First-principles data

When the reaction [C6H4N3]* + Ru(EtCp)2 → EtCp* + [C6H4N3]Ru(EtCp) (Ru(EtCp)2 = bis(ethylcyclopentadienyl)ruthenium) at a full inhibitor layer of benzotriazole (bound by benzotriazole + OH* → C6H4N3* + H2O; 2.1 per nm²), less one molecule per cell, on a-SiO2 with a surface OH coverage of 4.1 per nm² (1.45 nm² supercell, gas pressure 10 Pa) is calculated with transition-state theory on optB88-vdW//r²SCAN+rVV10 (remark: not checked against measurements; from a constrained structure, not a true saddle; one patch of a glass that a learned potential made; the reference layer relaxed to a lower form; the separated products may be too high; the slab has a lower form; with estimated vibrations), the log10 of the net rate per site in s⁻¹, ignoring competing reactions (150 °C) is -27.0, the log10 of the net rate per site in s⁻¹, ignoring competing reactions (250 °C) is -21.2 and the log10 of the net rate per site in s⁻¹, ignoring competing reactions (350 °C) is -17.3.